Calculated properties

Formula  Symmetry  Case  Functional  Result
BrClLuScTe₂  Pmm2  (001) plane strained biaxially by -3%  rVV10  energy relative to the unstrained cell 18.08 meV/atom; mean in-plane stress, positive in tension -3.242 GPa
GeRuSc  P-62m  -  PBEsol  energy of formation -0.83 eV/atom
ordered Bi₂Te₀.₅Se₂.₅  Cm  -  rVV10  lowest optical phonon at the zone centre (negative if imaginary) 37.30 cm⁻¹
Cd₃Lu₂Y  P-3m1  -  PET-OMat-S (machine-learned potential)  energy of formation -0.32 eV/atom